Simulation summary

crystal; symmetry; system; theory; remark; result
MnPt2Cu5; Pbam, #55; neutral point defect Pt_{Mn}, supercell size: 32 atoms; DFT-r2SCAN; -; "mean outward shift of the defect site's first shell of neighbours 0.013 Å; largest shift of a host atom 0.071 Å"
Ba3NiSb2O9; P-3m1, #164; neutral point defect Ni_{Sb}, supercell size: 30 atoms; DFT-r2SCAN; -; "mean outward shift of the defect site's first shell of neighbours 0.008 Å; largest shift of a host atom 0.131 Å"
RhPd2In4; I4/mmm, #139; neutral point defect V_{Rh}, supercell size: 28 atoms; DFT-r2SCAN; -; "mean outward shift of the defect site's first shell of neighbours -0.023 Å; largest shift of a host atom 0.025 Å"
SrTiO3; R-3c; neutral O vacancy, 40-atom cell; DFT-r2SCAN; -; "mean outward shift of the defect site's first shell of neighbours 0.068 Å; largest shift of a host atom 0.110 Å"
W2TiMoSi4; Pmm2, #25; neutral point defect V_{Si} (next to 4 Mo, 6 Si and 2 W), supercell size: 32 atoms; DFT-r2SCAN; -; "mean outward shift of the defect site's first shell of neighbours -0.048 Å; largest shift of a host atom 0.227 Å"
InAl5N5P; Cm, #8; neutral point defect V_{N} (site 3 of 5), supercell size: 36 atoms; DFT-r2SCAN; -; "mean outward shift of the defect site's first shell of neighbours 0.053 Å; largest shift of a host atom 0.125 Å"
Ca2AuCu3Ge4; P-4m2, #115; neutral point defect Cu_{Ge} (site 3 of 3), supercell size: 30 atoms; DFT-r2SCAN; -; "mean outward shift of the defect site's first shell of neighbours 0.029 Å; largest shift of a host atom 0.076 Å"
Ta7Nb9; Pm-3m, #221; neutral point defect V_{Nb} (next to 1 Nb and 7 Ta), supercell size: 32 atoms; DFT-r2SCAN; -; "mean outward shift of the defect site's first shell of neighbours -0.142 Å; largest shift of a host atom 0.148 Å"
HfCo2NiSi5; P3m1; neutral Si vacancy (site 4 of 5), 36-atom cell; DFT-r2SCAN; -; "mean outward shift of the defect site's first shell of neighbours -0.038 Å; largest shift of a host atom 0.164 Å"
Co3Cu3S8; R-3m; neutral Cu-on-Co antisite, 28-atom cell; DFT-r2SCAN; -; "mean outward shift of the defect site's first shell of neighbours 0.082 Å; largest shift of a host atom 0.104 Å"
Ta2WMo; Fm-3m, #225; neutral point defect V_{W}, supercell size: 32 atoms; DFT-r2SCAN; -; "mean outward shift of the defect site's first shell of neighbours -0.056 Å; largest shift of a host atom 0.056 Å"
Ca2IrCuN; P4/mmm, #123; neutral point defect V_{Ir}, supercell size: 30 atoms; DFT-r2SCAN; -; "mean outward shift of the defect site's first shell of neighbours 0.011 Å; largest shift of a host atom 0.025 Å"
MgTi4O8; I-4m2, #119; neutral point defect Mg_{Ti}, supercell size: 26 atoms; DFT-r2SCAN; -; "mean outward shift of the defect site's first shell of neighbours 0.066 Å; largest shift of a host atom 0.114 Å"
Ba2Ag3ZnAl4; P-4m2, #115; neutral point defect V_{Ba}, supercell size: 40 atoms; DFT-PBEsol; -; "mean outward shift of the defect site's first shell of neighbours -0.065 Å; largest shift of a host atom 0.277 Å"
YLuNb2O8; P2, #3; neutral point defect V_{O} (site 4 of 4), supercell size: 24 atoms; DFT-r2SCAN; doubtful: a label or description may not fit the structure that was computed; mean outward shift of the defect site's first shell of neighbours -0.156 Å
NbPdGe; P-62m, #189; neutral point defect Pd_{Ge} (next to 3 Nb and 6 Pd), supercell size: 27 atoms; DFT-r2SCAN; -; "mean outward shift of the defect site's first shell of neighbours 0.019 Å; largest shift of a host atom 0.115 Å"